Calculated properties

Calculations on a surface N atom (bonded to H and Si, and to Sb of the adsorbate; accepting an H bond from N, donating an H bond to N; level with the adsorbate-free surface's top heavy atom) beside the adsorbed product of the step N-H* + Sb(NMe2)3 → N-Sb(NMe2)2* + HNMe2 on β-Si3N4(0001) with 6.0 NH2 and 6.0 NH per nm² (coverage 0.67 per nm²) with r2SCAN ΔSCF on r2SCAN+rVV10 geometries (remark: its lab check passed, but had no case like this; the product may have lower forms; less sure, as electrons probably drifted into a level that the hole pulls down) yield a core-level N 1s binding energy (from the vacuum level of the adsorbate-free surface, calibrated to one measured line) of 401.03 eV, a core-level N 1s binding-energy shift (relative to the substrate's own line) of 0.61 eV and a final-state (screening) part of the N 1s shift (relative to the substrate's own line) of -0.04 eV.
Calculations on an N atom (in C4H12N2Ti; bonded to 2 C and Ti, and to Mo of the surface) of the adsorbed product of the step Ti(NMe2)3* → Ti(NMe2)2* + NMe2* (earlier: Ti(NMe2)4 dissociates at its bond to NMe2) on Mo(110) (clean surface) (areal coverage of 0.89 per square nanometer) with RPBE ΔSCF on r2SCAN+rVV10 geometries (remark: its lab check passed, but had no case like this; the product may have lower forms) yield a core-level N 1s binding energy (from the Fermi level, calibrated to one measured line) of 398.55 eV.
Calculations on an N atom (in NH2; bonded to 2 H, and to 2 Cu of the surface; one of 2 alike) of the adsorbed product of the step N2H4 → NH2* + NH2* (N2H4 dissociates at its N-N bond) on Cu(110) (clean surface) (areal coverage of 0.93 per square nanometer) with r2SCAN ΔSCF on r2SCAN+rVV10 geometries (remark: the product may have lower forms) yield a core-level N 1s binding energy (from the Fermi level, calibrated to one measured line) of 397.67 eV.
With PBEsol ΔSCF on r2SCAN+rVV10 geometries, we obtain for an N atom (in a molecule with no bond to the surface; bonded to 2 C and W; one of 2 alike) of intact adsorbed W(NtBu)2(NMe2)2 on α-cristobalite SiO2(101) with 2.4 OSiMe3 and 2.4 OH per nm² (coverage 0.61 per nm²) (remark: its lab check passed, but had no case like this; one of several forms of this termination) a core-level N 1s binding energy (from the vacuum level of the adsorbate-free surface, calibrated to one measured line) of 402.61 eV.